At the rev-vdW-DF2 level, Si substituting for one Ti atom 4.2 Å below the (100) surface of TiN (remark: run without spin, though it may be magnetic) shows a Si z-coordinate relative to the top atoms of the clean slab (positive towards vacuum) of -4.31 angstrom, an off-centre displacement of the silicon atom of 0.07 angstrom, a nearest-neighbor Si–N distance of 1.91 angstrom, an atoms-in-molecules (AIM) charge of silicon of 2.86 e and a greatest distance moved by a host atom of 0.17 angstrom.